Simulation summary

transition-state theory on optB88-vdW//r²SCAN+rVV10 run on AlN(0001), with NH2 on three in four of the top Al atoms and NH3 on the rest, reaction Mo(PhEt)2 → Mo(PhEt)* + PhEt (Mo(PhEt)2 = bis(ethylbenzene)molybdenum), 1.00 nm² cell, gas at 10 Pa (remark: r2SCAN+rVV10 missed its lab check on sticking probabilities; a higher saddle may lie on the way; a lower path may exist; an unconfirmed saddle; from a constrained structure, not a true saddle; the polar slab has an unscreened field) finished: Arrhenius activation energy of the reaction from the adsorbed state at 250 °C = 1.95 eV, common logarithm of the forward reaction rate coefficient (per second, from the adsorbed state) at 250 °C = -4.5
optB88-vdW//r²SCAN+rVV10 run on (0001) surface of wurtzite CoO bearing 5.7 bridging OH groups per square nanometre, representing cobalt native oxide, reaction [C4H9S]* + MoO2Cl2 → Cl* + [C4H9S]MoO2Cl at a full inhibitor layer of butanethiol (bound by BuSH + OH* → C4H9S* + H2O; 5.7 per nm²), less one molecule per cell,, 1.40 nm² supercell (remark: not checked against measurements; from a constrained structure, not a true saddle; its electronic state is in doubt; the top may be a constrained point on the way into the layer; this method nearly closes the oxide's gap) finished: TS energy relative to separated reactants = 0.33 eV
transition-state theory on r²SCAN+rVV10 run on TiN(111), with a full layer of O in the places of the next N, and H on one O in three, reaction Ru(cymene)(chd) → C16H21Ru* + H* (by C-H scission; Ru(cymene)(chd) = (1,3-cyclohexadiene)(p-cymene)ruthenium), 0.93 nm² cell, gas at 10 Pa (remark: this method missed its lab check on sticking probabilities; crowded by its periodic images; with estimated vibrations) finished: log10(A / s⁻¹) for the reaction from the adsorbed state at 250 °C = 13.1, common logarithm of the forward reaction rate coefficient (per second, from the adsorbed state) at 250 °C = -16.4
optB88-vdW//r²SCAN+rVV10 run on bare W(110), reaction Ru(tmm)(CO)3 → C7H5O3Ru* + H* (by C-H scission; Ru(tmm)(CO)3 = tricarbonyl(trimethylenemethane)ruthenium) at a full inhibitor layer of aniline (bound by aniline → C6H6N* + ½ H2; 2.7 per nm²), less one molecule per cell,, 1.48 nm² cell (remark: not checked against measurements) finished: TS energy relative to separated reactants = -1.98 eV, activation energy from the adsorbed state = 0.52 eV, transition-state energy difference between the inhibited and uninhibited surfaces (inhibited − uninhibited, each at its best site) = 2.60 eV, adsorbed-product state energy with respect to the isolated reactants = -2.79 eV
transition-state theory on ωB97M-V//r²SCAN+rVV10 run on a-HfO2 (6.7 OH/nm²), HfCl4 adsorbed on a full inhibitor layer of 1,3-dimethylimidazol-2-ylidene (bound by IMe + H* → C5H9N2*; 0.8 per nm²), 1.19 nm² supercell (remark: not checked against measurements; one patch of a glass that a learned potential made; with estimated vibrations) finished: Arrhenius activation energy of molecular desorption at 250 °C = 3.42 eV, 150 °C rate constant for desorption as the intact molecule, as log10(k/s⁻¹) = -22.5, 250 °C rate constant for desorption as the intact molecule, as log10(k/s⁻¹) = -14.7, 350 °C rate constant for desorption as the intact molecule, as log10(k/s⁻¹) = -9.5
transition-state theory on HSE06-D3(BJ)//r²SCAN+rVV10 run on a-Al2O3 (7.2 OH/nm²), WOCl4 adsorbed on a full inhibitor layer of (dimethylamino)trimethylsilane (bound by SiMe3(NMe2) + H* → SiC3H9* + C2H7N; 2.7 per nm²), 1.11 nm² surface unit cell, gas-phase pressure of 10 Pa (remark: not checked against measurements; one patch of a glass that a learned potential made; the slab has a lower form; with estimated vibrations) finished: log10 of the equilibrium site occupancy (fraction of sites) by the intact molecule at 400 °C, neglecting reactions = -7.2
RPBE//r²SCAN+rVV10 run on bare Cu(111) surface, reaction Mn(EtCp)2 → C14H17Mn* + H* (by C-H scission; Mn(EtCp)2 = bis(ethylcyclopentadienyl)manganese), 0.88 nm² supercell (remark: r2SCAN+rVV10 missed its lab check on barriers; crowded by its periodic images; includes a change of spin, on which the methods differ by about 1 eV) finished: activation energy from the adsorbed state = 1.48 eV
transition-state theory on optB88-vdW//r²SCAN+rVV10 run on Si-H/NH-terminated β-Si3N4(0001) (6.0 and 6.0 nm⁻², respectively), reaction Ru(tmm)(CO)3 → Ru(tmm)(CO)2* + CO (Ru(tmm)(CO)3 = tricarbonyl(trimethylenemethane)ruthenium), 1.50 nm² surface unit cell, gas-phase pressure of 10 Pa (remark: r2SCAN+rVV10 missed its lab check on sticking probabilities; from a constrained structure, not a true saddle; with estimated vibrations) finished: Arrhenius activation energy of the reaction from the adsorbed state at 250 °C = 1.59 eV, common logarithm of the forward reaction rate coefficient (per second, from the adsorbed state) at 250 °C = -4.0, log10 of the reaction probability at 250 °C = -15.8